Calculated properties

formula & system & method & remark & result \\
\hline
HCl adsorption on clean P4_2/mnm TiO$_2$(110) & coverage 0.87 per nm², reacted: split into Cl (on Ti) and H (on O), 1 Cl-H bond opened & r2SCAN+rVV10 & not checked against measurements; depends on the slab's thickness & reactive adsorption energy E$_{ads}$ vs. gas-phase adsorbate (more negative = stronger binding) -1.54 eV \\
borophosphosilicate glass (Si$_{28}$B$_6$P$_4$O$_{75}$, B:P:Si = 3:2:14) & reaction Si-O + H2O → Si-OH + H-O of one molecule with one Si-O bond, at one 1.65 Å bond picked for a low product, with the attacked Si bonded to 4 O, and the leaving O to 1 P and 1 Si at an angle of 137° to the bond, in the product & r2SCAN+rVV10 & the glass is a bond-switching model & Bader effective charge of the Si being attacked 3.26 e; net Bader charge on the departing O -1.45 e; Bader charge on the O atom of the molecule -1.46 e; Bader effective charge of the H atom that undergoes transfer 0.69 e \\
dissociative electron ionisation of an isolated RhH(PF$_3$)$_4$ molecule into Rh(PF$_3$)$_4$⁺, atomic hydrogen and 2 outgoing electrons & - & r2SCAN-D4//ωB97X-D3(BJ) & not checked against measurements & reaction threshold energy from thermochemistry at 0 K 10.06 eV \\
Cu(111) (clean surface) & reaction C3H7Cl2Si* + H2O → C3H8Cl2Si + OH* at a full inhibitor layer of trichloro(propyl)silane (bound by Si(nPr)Cl3 → SiC3H7Cl2* + Cl*; 2.0 per nm²), 1.48 nm² cell & r2SCAN+rVV10 & this method missed its lab check on layers' densities and losses; includes a rearrangement of the surface & energy barrier with respect to the adsorbed state 1.20 eV \\
amorphous Ga2O3 & Ga atom (neighbours O at 1.79, 1.84, 1.87 and 1.87 Å; nearest metal Ga at 2.75 Å; 2.57 Å from the defect) at interstitial H (charge 0; as unbonded H; nearest metals Ga at 2.6 Å, Ga at 2.9 Å, Ga at 2.9 Å, Ga at 2.9 Å and Ga at 3.0 Å) & LAK on r2SCAN geometries & a learned potential made the glass; the structure isn't a minimum in HSE06; this form is never the stable one in HSE06 & s-channel spin population in the atom's projector augmented-wave sphere -0.002 electrons; atomic p spin population (PAW sphere) -0.003 electrons; net spin of d character in the atom's projector augmented-wave sphere 0.002 electrons \\
Al-doped Σ7 (321)[-111] symmetric tilt grain boundary in fcc Rh & one solute atom per 0.81 nm² & r²SCAN & this method missed its lab check & minimum segregation energy over all sites, relative to a substitutional site in bulk Rh (negative if bound) -0.12 eV \\
O vacancy holding two H in amorphous In-Ga-Zn oxide (In:Ga:Zn = 3:1:2) & mean over sites & DD-PBE0 & a learned potential made the glass; not checked against measurements; in r2SCAN it would probably ionise first at some sites & ΔE‡ of the lowest-barrier H hop among metals, defect charge 0 0.71 eV \\
the aqueous cleavage of the Ge-Ge bond of Ge(GeH3)(OH)2-GeH3 (a cluster model of germanium) by NH2O⁻ & 3 further explicit waters, etchant at 1 mol/L, associative path & r2SCAN-D4/SMD//B3LYP-D4 & this method missed its lab check; no saddle was found, so a constrained structure stands in for it & ΔG of TS1 for Ge-O bond formation at 25 °C with respect to the separate reactants 13.2 kJ mol⁻¹ \\